Calculated properties

Task: estimate the r2SCAN-D4//ωB97X-D3(BJ) result for gaseous SiH2ClBr (name: bromochlorosilane) (remark: not checked against measurements).
Answer: AEA 0.70 eV and anion VDE 2.64 eV

Q: What does DFT (LDA) give for Pca2₁ ZrO2 with Ce on 12.5% of cation sites, the dopants filling neighbouring cation planes one after another along b (mechanically free, Zr28Ce4O64 cell, monodomain, long axis as 1, polarization as 3, sign of P taken from the fluorite reference) (remark: not checked against measurements)?
A: The elastic stiffness C11 is 373 GPa, the elastic stiffness C22 is 393 GPa, the elastic stiffness C33 is 388 GPa, the elastic stiffness C23 is 146 GPa, the elastic stiffness C13 is 141 GPa and the elastic stiffness C12 is 159 GPa.

Q: What does DFT-r2SCAN give for V on C's site in C (Fd-3m) (neutral, 1 unpaired electron) (remark: rough, as its electronic state depends on the k-points)?
A: The V self-force constant along the softest principal axis is 33.3 eV/Å², the on-site force constant of V along the intermediate principal axis is 34.7 eV/Å² and the largest eigenvalue of the on-site force-constant matrix of V is 39.4 eV/Å².

Q: What does transition-state theory on rev-vdW-DF2//r2SCAN+rVV10 give for the etch step *NbBr2 + *Br → NbBr3(g) (the Nb is an adatom, and takes Br from the terrace) on Nb(110) with its terrace covered by 3.3 Br per nm² (1.23 nm² surface cell) (remark: not checked against measurements; the products lie above the transition state)?
A: The log10[k(25 °C)/s⁻¹] for crossing the barrier is 6.2, the log10[k(250 °C)/s⁻¹] for crossing the barrier is 9.1 and the log10[k(600 °C)/s⁻¹] for crossing the barrier is 10.7.

Q: What does RPBE//rev-vdW-DF2 give for Ta(CH3C(CH2)(CH3)N) adsorbed on N-terminated ε-TaN(10-11) (remark: the same calculation in rev-vdW-DF2 missed its lab check)?
A: The energy of formation from Ta(s), CH4(g), NH3(g) and H2(g) is 3.84 eV.

Task: estimate the DFT-HSE06 result for Sb on P's site in zinc-blende AlP (F-43m) (with the pure elements as reservoirs) (remark: not checked against measurements).
Answer: midgap formation energy 1.51 eV, thermodynamically stable charge state at EF = E_VBM + Eg/2 0.00 e and formation energy in the 0 charge state with the Fermi level at the valence band maximum 1.51 eV

Task: estimate the PBEsol (partly with r2SCAN force constants) + T-matrix and Boltzmann transport result for the point defect Sn_B in zinc-blende BN (1E20 defects/cc, defect charge +1, free-carrier scattering off) (remark: the same calculation in r2SCAN missed its lab check on dopants that give free carriers; from a small supercell, whose images affect the defect strongly).
Answer: ⟨τph-def⁻¹⟩ at 3 THz (mass difference only) 2.8 ns⁻¹, ⟨τph-def⁻¹⟩ at 4 THz (mass difference only) 14 ns⁻¹, ⟨τph-def⁻¹⟩ at 6 THz (mass difference only) 620 ns⁻¹, ⟨τph-def⁻¹⟩ at 8 THz (mass difference only) 250 ns⁻¹, ⟨τph-def⁻¹⟩ at 12 THz (mass difference only) 65 ns⁻¹ and ⟨τph-def⁻¹⟩ at 16 THz (mass difference only) 61 ns⁻¹

Q: What does rev-vdW-DF2 give for CH2C(O)CHC(CH)O adsorbed on Ru(0001)?
A: The net QTAIM charge on the adsorbate is -1.34 e, the ΔΦ_ads at an area of 1.02 nm² per adsorbate is -0.38 eV and the maximum harmonic vibrational wavenumber of the adsorbate is 3102 1/cm.